First-principles data

formula  space group  method  remark  E_form [eV per atom]
triclinic Au3Co4CuNi2Pt6  P1  r²SCAN  doubtful: it includes the strain energy of another functional's geometry  -0.01
trigonal Ta4W5  P-3m1  r²SCAN+SOC  doubtful: it includes the strain energy of another functional's geometry  -0.11
monoclinic S2Se6Sn3Ti  Cm  LDA  doubtful: it includes the strain energy of another functional's geometry  -0.54
monoclinic Al3Ni7  C2/m  HSE06  doubtful: it includes the strain energy of another functional's geometry  -0.46